When the La2Fe2P2N (110) surface (space group C2/m) (film 3.5 angstroms in thickness) is calculated with r2SCAN meta-GGA, the average nearest-neighbour interatomic distance is 2.058 Å, the z_max − z_min of the slab's atomic positions is 2.283 Å and the separation of the closest pair of atoms is 1.714 Å.
We ran HSE06 hybrid DFT on the (11-20) surface of Ga2Al3P5 (space group R3m) (5.8 Å film) and found that its average nearest-neighbour interatomic distance is 2.335 Å, its z_max − z_min of the slab's atomic positions is 4.256 Å and its separation of the closest pair of atoms is 2.312 Å.
We ran r2SCAN meta-GGA on the Mg8In3 (100) surface (space group C2/m) (film 4.8 angstroms in thickness) and found that its average nearest-neighbour interatomic distance is 2.990 Å, its z_max − z_min of the slab's atomic positions is 3.384 Å and its separation of the closest pair of atoms is 2.881 Å.
When a (100) surface slab of Pt4Ni5 (film thickness ~8 Å, {110}-oriented with respect to the parent cubic axes, Fe in place of the outermost Ni) is calculated with DFT (PBEsol), the average nearest-neighbour interatomic distance is 2.468 Å, the vertical distance between the top and bottom atoms is 6.562 Å and the distance from a substituted site to the nearest host atom in the film is 2.393 Å.
We ran r2SCAN meta-GGA on the Zr2Ni7 (001) surface (space group C2/m) (film 17.9 angstroms in thickness) and found that its average nearest-neighbour interatomic distance is 2.445 Å, its z_max − z_min of the slab's atomic positions is 15.99 Å and its separation of the closest pair of atoms is 2.325 Å.
We ran r2SCAN meta-GGA on the Ta5Mo (100) surface (space group C2/m) (film 9.8 angstroms in thickness) and found that its average nearest-neighbour interatomic distance is 2.729 Å, its z_max − z_min of the slab's atomic positions is 7.830 Å and its separation of the closest pair of atoms is 2.677 Å.
When the (110) surface of Mn4FeNi5 (space group P4/mmm) (7.7 Å film) is calculated with r2SCAN meta-GGA, the average nearest-neighbour interatomic distance is 2.440 Å, the z_max − z_min of the slab's atomic positions is 6.253 Å and the separation of the closest pair of atoms is 2.373 Å.
When a freestanding sheet of gallium monochloride (GaCl) (space group C2/m) (1-layer-thick film) is calculated with r2SCAN+D3(BJ), the average nearest-neighbour interatomic distance is 2.404 Å, the vertical distance between the top and bottom atoms is 3.422 Å, the length of lattice vector a is 4.604 Å and the unit cell dimension b is 8.438 Å.
We ran DFT (PBEsol) on the (11-20) surface of UHg2 (space group P6/mmm) (12.7 Å film) and found that its average nearest-neighbour interatomic distance is 2.925 Å, its z_max − z_min of the slab's atomic positions is 10.47 Å and its separation of the closest pair of atoms is 2.872 Å.
We ran r2SCAN meta-GGA on the ordered W0.6Mo0.4 (0001) surface (space group R-3m) (film 9.1 angstroms in thickness) and found that its average nearest-neighbour interatomic distance is 2.566 Å, its z_max − z_min of the slab's atomic positions is 7.613 Å and its separation of the closest pair of atoms is 2.453 Å.
We ran DFT (PBEsol) on the InAl3N2P2 (11-20) surface (space group P3m1) (film 5.3 angstroms in thickness) and found that its average nearest-neighbour interatomic distance is 2.025 Å, its z_max − z_min of the slab's atomic positions is 4.628 Å and its separation of the closest pair of atoms is 1.815 Å.
When the ZrTaCoSi2 (100) surface (space group I-4m2) (film 7.5 angstroms in thickness) is calculated with DFT (PBEsol), the average nearest-neighbour interatomic distance is 2.462 Å, the z_max − z_min of the slab's atomic positions is 6.189 Å and the separation of the closest pair of atoms is 2.345 Å.
We ran r2SCAN meta-GGA on the MgZnIn (11-20) surface (space group P-6m2) (film 9.3 angstroms in thickness) and found that its average nearest-neighbour interatomic distance is 2.847 Å, its z_max − z_min of the slab's atomic positions is 7.827 Å and its separation of the closest pair of atoms is 2.730 Å.
We ran r2SCAN meta-GGA on the Pd4Si (101) surface (space group P4/nbm) (film 9.1 angstroms in thickness) and found that its average nearest-neighbour interatomic distance is 2.366 Å, its z_max − z_min of the slab's atomic positions is 7.876 Å and its separation of the closest pair of atoms is 2.280 Å.
We ran DFT (PBEsol) on a (100) surface slab of TaWO4 (~8 Å slab cut parallel to {001} of the tetragonal parent structure, with Ru occupying the outermost Ta sites) and found that its average nearest-neighbour interatomic distance is 1.925 Å, its vertical distance between the top and bottom atoms is 7.136 Å and its distance from a substituted site to the nearest host atom in the film is 1.984 Å.
We ran DFT (PBEsol) on the Co2Ni3 (110) surface (space group I4/mmm) (film 6.9 angstroms in thickness) and found that its average nearest-neighbour interatomic distance is 2.376 Å, its z_max − z_min of the slab's atomic positions is 5.080 Å and its separation of the closest pair of atoms is 2.360 Å.
When the AgCu3 (100) surface (space group P4/nmm) (film 8.2 angstroms in thickness) is calculated with r2SCAN meta-GGA, the average nearest-neighbour interatomic distance is 2.498 Å, the z_max − z_min of the slab's atomic positions is 6.873 Å and the separation of the closest pair of atoms is 2.409 Å.
We ran r2SCAN meta-GGA on the (100) surface of ZrTiZnGa (space group I-4m2) (8.3 Å film) and found that its average nearest-neighbour interatomic distance is 2.779 Å, its z_max − z_min of the slab's atomic positions is 6.375 Å and its separation of the closest pair of atoms is 2.725 Å.
We ran r2SCAN meta-GGA on the (010) surface of CoPt2Ni3 (space group Cm) (3.9 Å film) and found that its average nearest-neighbour interatomic distance is 2.432 Å, its z_max − z_min of the slab's atomic positions is 2.733 Å and its separation of the closest pair of atoms is 2.314 Å.
We ran r2SCAN meta-GGA on the Ta2Ni3Ge (10-10) surface (space group P63/mmc) (film 4.2 angstroms in thickness) and found that its average nearest-neighbour interatomic distance is 2.405 Å, its z_max − z_min of the slab's atomic positions is 2.708 Å and its separation of the closest pair of atoms is 2.313 Å.
When the RhPt (110) surface (space group I41/amd) (film 6.8 angstroms in thickness) is calculated with r2SCAN meta-GGA, the average nearest-neighbour interatomic distance is 2.609 Å, the z_max − z_min of the slab's atomic positions is 5.220 Å and the separation of the closest pair of atoms is 2.575 Å.
We ran r2SCAN meta-GGA on tetragonal tungsten trioxide (space group P4/nmm) (remark: doubtful: two programs disagree under PBEsol) and found that its average nearest-neighbour interatomic distance is 1.829 Å.
We ran DFT (PBEsol) on a (10-11) film of Ti3In2 (about 8 Å thick ({411} on the underlying cubic axes), with Tl for the outermost In) and found that its average nearest-neighbour interatomic distance is 2.801 Å, its vertical distance between the top and bottom atoms is 6.940 Å and its distance from a substituted site to the nearest host atom in the film is 2.805 Å.
We ran HSE06 hybrid DFT on the Pb4SnSSe4 (100) surface (space group C2/m) (film 12.3 angstroms in thickness) and found that its average nearest-neighbour interatomic distance is 2.813 Å, its z_max − z_min of the slab's atomic positions is 11.26 Å and its separation of the closest pair of atoms is 2.715 Å.
When the (001) surface of Ag7Al3 (space group P-1) (14.0 Å film) is calculated with DFT (PBEsol), the average nearest-neighbour interatomic distance is 2.726 Å, the z_max − z_min of the slab's atomic positions is 12.53 Å and the separation of the closest pair of atoms is 2.684 Å.
When the (10-10) surface of La3IrNi2Zn3 (space group P-62m) (6.2 Å film) is calculated with r2SCAN meta-GGA, the average nearest-neighbour interatomic distance is 2.662 Å, the z_max − z_min of the slab's atomic positions is 4.915 Å and the separation of the closest pair of atoms is 2.556 Å.
We ran r2SCAN meta-GGA on the (100) surface plane of dicopper tin trisulfide (Cu2SnS3) (space group Cmc21) (film 11.4 angstroms in thickness) and found that its average nearest-neighbour interatomic distance is 2.270 Å, its z_max − z_min of the slab's atomic positions is 9.854 Å and its separation of the closest pair of atoms is 2.212 Å.
When a (11-20) film of Ge3C (about 7 Å thick ({110} on the underlying cubic axes), with Si for the outermost Ge) is calculated with DFT (PBEsol), the average nearest-neighbour interatomic distance is 2.061 Å, the vertical distance between the top and bottom atoms is 6.615 Å and the distance from a substituted site to the nearest host atom in the film is 2.419 Å.
When a (010) surface slab of CrPt5 (ca. 12 Å thick, outermost platinum exchanged for gold) is calculated with DFT (PBEsol), the average nearest-neighbour interatomic distance is 2.702 Å, the vertical distance between the top and bottom atoms is 9.908 Å and the distance from a substituted site to the nearest host atom in the film is 2.785 Å.
We ran r2SCAN meta-GGA on the Sc2Ni6Si (0001) surface (space group P-3m1) (film 21.2 angstroms in thickness) and found that its average nearest-neighbour interatomic distance is 2.349 Å, its z_max − z_min of the slab's atomic positions is 19.28 Å and its separation of the closest pair of atoms is 2.245 Å.
We ran DFT (PBEsol) on the ZrNiSi (11-20) surface (space group P63mc) (film 4.0 angstroms in thickness) and found that its average nearest-neighbour interatomic distance is 2.353 Å, its z_max − z_min of the slab's atomic positions is 2.015 Å and its separation of the closest pair of atoms is 2.344 Å.
When the (001) surface plane of vanadium(III) oxyfluoride (VOF) (space group Pnma) (film 10.3 angstroms in thickness) is calculated with HSE06 hybrid DFT, the average nearest-neighbour interatomic distance is 1.946 Å, the z_max − z_min of the slab's atomic positions is 9.198 Å and the separation of the closest pair of atoms is 1.650 Å.